Calculated properties

Zn2Si2P3Sb in No. 5, in the unit cell of Zn2Si2P3As by M05 => theoretical band gap 2.28 eV
Ti3NbAl2 in No. 123 by PBEsol+DMFT => theoretical band gap 0.00 eV
Nb3TiC2Sn2 in No. 156 by r2SCAN+SOC => theoretical band gap 0.00 eV
CuAuBiSn2 in No. 156 by AM05 => theoretical band gap 0.00 eV
PdCu2Al3 in No. 123, +1.6% biaxial (001) strain at constant perpendicular cell length by HSE12 => theoretical band gap 0.00 eV
MnCo6 in C2/m by HSE06 => theoretical band gap 0.00 eV
Ga4Al3NAs6 in No. 160, in the unit cell of Ga4Al3NP6 by PBEsol => theoretical band gap 0.00 eV
In3GaSe3S in No. 160, shear strain of +1.2% between the [11-20] and [0001] directions by r2SCAN+D3(BJ) => theoretical band gap 0.91 eV